First-principles data

Q: What does r2SCANh give for RbBa2Ta3O10 (P4/mmm)?
A: The theoretical band gap is 3.32 eV.

Task: estimate the DFT (r2SCAN) result for NbV<sub>5</sub> (P-3m1).
Answer: volume 14.6 Å³ per atom

Q: What does hybrid DFT (HSE06) give for mullite-type Bi<sub>2</sub>Al<sub>4</sub>O<sub>9</sub>?
A: The theoretical least direct gap is 4.19 eV, the theoretical band gap with spin-orbit coupling is 4.02 eV, the density is 6.21 g/cm³ and the energy above competing phases is -27 meV/atom.
In the lab, it shows a density of 6.12 g/cm³.

Task: estimate the DFT (r2SCAN) result for Y<sub>3</sub>Ni<sub>6</sub>Zn<sub>2</sub> (Im-3m).
Answer: formation energy -0.42 eV per atom

Q: What does r2SCAN with independent particles and HSE06's gap, at 589 nm give for α-lithium nitridoborate (gap: HSE06, wavelength: 589, thickness: 500)?
A: The refractive index at 589 nm, if that lies below the direct gap is 1.96 and the birefringence at 589 nm, if that lies below the direct gap is 0.119.

Task: estimate the DFT (PBEsol) result for beta-diniobium nitride (P-31m).
Answer: bulk modulus 277 GPa

Task: estimate the DFT (r2SCAN) result for MnIrSi (Pnma).
Answer: lead of the lowest order, collinear or not, over parallel spins 24 meV per magnetic atom

Task: estimate the hybrid DFT (HSE06) result for Mg2Sn2As3P (C2).
Answer: theoretical least direct gap 1.44 eV, density 4.17 g/cm³ and energy above competing phases 2 meV/atom

Q: What does Eliashberg theory (on r2SCAN's linear response, with PBEsol's spin-orbit correction) give for HfTa3C4 (Pm-3m)?
A: The Sommerfeld coefficient γ in r2SCAN, with any correction for spin-orbit coupling is 9.66 mJ/(mol K²), the superconducting temperature by anisotropic Eliashberg theory in r2SCAN, with any correction for spin-orbit coupling is 9.1 K, the electron-phonon coupling λ is 0.84, the superconducting temperature by isotropic Eliashberg theory is 8.6 K, the spread of the superconducting gap over the Fermi surface in r2SCAN, with any correction for spin-orbit coupling is 41 % and the London penetration depth without defects in r2SCAN, with any correction for spin-orbit coupling is 37 nm.

Task: estimate the r2SCAN+rVV10 result for Sb<sub>2</sub>Se (P-3m1).
Answer: net magnetic moment 0.00 μB per atom

Task: estimate the DFT (r2SCAN) result for CaSnTeO<sub>6</sub> (P312).
Answer: net magnetic moment 0.00 μB per atom

Task: estimate the Boltzmann equation in r2SCAN+U result for manganosite (manganese monoxide) (remark: without scattering by spins).
Answer: ratio of the best direction's lattice thermal conductivity to the worst's at 300 K by the Boltzmann equation in r2SCAN+U 1.00, lattice thermal conductivity in its worst direction at 300 K by the Boltzmann equation in r2SCAN+U 14.55 W/(m K) and mean lattice thermal conductivity in r2SCAN+U at 300 K 14.55 W/(m K)
Measurements on it find a thermal conductivity of 11.8 W/(m K) (manganosite, 298 K).